Simulation summary

Q: What does MACE-MPA-0 (machine-learned potential) give for monoclinic HgZn2Cd3O6 (space group C2/m, #12) (remark: doubtful: the cell and its end members may not have kept one structure)?
A: The energy of mixing from CdHgO2 and CdZnO2 in the R-3m structure is 68.95 meV/atom.

Task: estimate the PBEsol result for monoclinic Hg2ZnCd3O6 (space group C2/m, #12) (remark: doubtful: the cell and its end members may not have kept one structure).
Answer: energy of mixing from CdHgO2 and CdZnO2 in the R-3m structure 54.97 meV/atom